compound, space group, functional, result
Y2CuHfO6, Pbcn, r²SCAN, mass per unit volume 6.99 g/cm^3; energy relative to competing phases 38 meV atom⁻¹; atomisation energy per atom 6.77 eV atom⁻¹
HgBeSe2, P3, r²SCAN+rVV10, mass per unit volume 6.74 g/cm^3; energy relative to competing phases 56 meV atom⁻¹; atomisation energy per atom 3.05 eV atom⁻¹; DOS at EF 0.01 per eV per atom